Simulation summary

Calculations on Bi$_2$Mg$_6$NP (Fm$\bar{3}$m) with r2SCAN shifted to the HSE06 gap yield a static refractive index n(0) of 3.83, an electronic dielectric constant of 14.6, a refractive index at 589 nm of 4.77, an optical absorption edge at 1 μm⁻¹ (direct transitions only) of 1.03 eV, a theoretical absorption onset relative to the band gap of 0.06 eV and an optical absorption edge at 10 μm⁻¹ (direct transitions only) of 1.77 eV.
Calculations on zircon-type calcium chromate with r2SCAN shifted to the HSE06 gap yield a static refractive index n(0) of 2.05, an electronic dielectric constant of 4.21, a refractive index at 589 nm of 2.13, a Δn (long-wavelength limit) of 0.113, a refractive-index anisotropy at 589 nm of 0.122 and a V-number of 17.